formula  symmetry  system  functional  remark  result
Li2SrSiS4  I-42m  -  PET-MAD-S 1.6 (machine-learned potential)  without LO-TO splitting  maximum zone-center phonon frequency (no LO-TO splitting) 509 cm-1
B2Al5As4Sb3  #160  -  LC-ωPBE  -  calculated lowest direct band-gap energy E_dir 4.016 eV
Ru2Co3  #12  -  PBEsol+SOC  -  net spin moment 0.86 Bohr magnetons per atom
Hf4LiCu  #65  -  DFT-r2SCAN  -  frequency of the lowest Γ-point optical mode (negative values denote imaginary frequencies) 108.4 cm-1
Zr4SiC2Sb  #187  -  DFT-HSE06  -  calculated electronic band gap 0.00 eV
V2ZrS5Te  #156  -  r2SCAN+D3(BJ)  -  net spin moment 0.22 Bohr magnetons per atom
Li2KInCl6  #148  -  DFT-r2SCAN  -  volume 26.6 Å^3/atom
La4IrIn3  #25  -  DFT-r2SCAN  without LO-TO splitting  maximum zone-center phonon frequency (no LO-TO splitting) 151 cm-1
CuAuAg4  #12  -  DFT-r2SCAN  -  unit cell dimension a 5.002 Å; b lattice parameter 8.522 Å; c-axis lattice parameter 4.973 Å; ρ 11.65 g cm⁻³; average nearest-neighbour interatomic distance 2.799 Å; β angle of the conventional unit cell 111.5 degrees
ZrTiN2  C2/m  -  PBEsol+DMFT  -  maximum long-time d-shell magnetic moment in the paramagnetic phase 0.145 Bohr magnetons; largest unscreened (instantaneous) d-shell local moment 1.451 Bohr magnetons; mass enhancement m*/m 1.194
Zn3CoN  #123  -2% [001] uniaxial strain  DFT (LDA)  -  density of states within about 0.2 eV of the Fermi energy 0.496 states/eV per atom; DOS spin polarization near EF 0.35 %; maximum atom-resolved spin moment 0.199 Bohr magnetons
KAgZn3O4  #8  -  DFT-HSE06  -  volume 13.7 Å^3/atom